| crystal | symmetry | case | functional | remark | surface energy per unit area [J/m2] |
|---|---|---|---|---|---|
| Ca2 In1 Pd1 | P4/mmm, no. 123 | (110) slab, t_film = 9.9 Å | DFT-PBEsol | - | 0.72 |
| La2 Pd1 Ru1 | Fm-3m, no. 225 | (110) slab, t_film = 10.1 Å | optB88-vdW | doubtful: it includes the strain energy of another functional's geometry | 1.10 |
| Mg1 P1 Sn1 | P4/nmm, no. 129 | (100) slab, t_film = 17.5 Å | DFT-HSE06 | doubtful: it includes the strain energy of another functional's geometry | 0.45 |
| WCr5 | C2/m | (110) surface, 11.0 Å film | r2SCAN+rVV10 | - | 4.09 |
| bismuth niobate (BiNbO4) | I41/a, no. 88 | (101) slab, t_film = 9.6 Å | DFT-HSE06 | - | 0.37 |
| In4GaPSb4 | Cm | (010) surface, 4.5 Å film | PET-OMat-S+D3(BJ) (machine-learned potential) | - | 0.51 |
| In1 Ni4 Sn6 | I-42m, no. 121 | (001) slab, t_film = 14.1 Å | optB86b-vdW | doubtful: it includes the strain energy of another functional's geometry | 0.68 |
| Au4 Cu3 | I4/mmm, no. 139 | (100) slab, t_film = 5.8 Å | optPBE-vdW | doubtful: it includes the strain energy of another functional's geometry | 1.08 |
| NbAu4 | I4/mmm | (001) surface, 10.2 Å film | HSEsol | doubtful: it includes the strain energy of another functional's geometry | 1.06 |
| O8 Rb1 | C2/m, no. 12 | (100) slab, t_film = 10.5 Å | TM | doubtful: it includes the strain energy of another functional's geometry | 0.14 |
| LiRhS2 | P-3m1 | (10-10) surface, 9.3 Å film | DFT-PBEsol | - | 1.00 |
| La1 Nb1 O1 P1 | P4/nmm, no. 129 | (100) slab, t_film = 6.0 Å | MS0 | doubtful: it includes the strain energy of another functional's geometry | 1.51 |